| Crystal | Space group | Theory | Compression modulus [GPa] |
|---|---|---|---|
| In$_{3}$PSb$_{2}$ | I$\bar{4}$m2 | DFT-PBEsol | 49 |
| Hf$_{5}$Cd intermetallic | P4/mmm | DFT-HSE06 | 102 |
| PbZn4Te2Se3 | Cm | DFT-PBEsol | 43 |
| Ir$_{2}$B$_{3}$ (iridium boride) | P6$_{3}$/mmc | DFT-r2SCAN | 302 |
| Hf$_{4}$RhZn intermetallic | P4/mmm | MACE-MPA-0 (machine-learned potential) | 141 |
| ScAlN2 | P4/nmm | DFT-r2SCAN | 226 |
| Hf$_{2}$NbAl intermetallic | P4/mmm | DFT-PBEsol | 130 |
| HgZn3SeTe2S | Pm | DFT-PBEsol | 55 |
| TaNi intermetallic | P2$_{1}$/m | DFT-PBEsol | 227 |
| CdZn$_{3}$S$_{3}$Se | P3m1 | Stillinger-Weber (force field) | 79 |
| W$_{4}$Rh intermetallic | I4/m | DFT-PBEsol | 308 |
| Hf$_{2}$PtNiGe$_{2}$ (hafnium platinum nickel germanide) | R3m | CAM-B3LYP | 164 |
| CaGa$_{2}$S$_{2}$Te$_{2}$ | C2 | DFT (LDA) | 35 |
| CdPbPAs | R3m | DFT-PBEsol | 51 |
| RuCu$_{4}$Al$_{3}$ intermetallic | P3m1 | MACE-MPA-0 (machine-learned potential) | 122 |
| Ir$_{3}$Ga$_{2}$Al intermetallic | P4/mmm | DFT-PBEsol | 245 |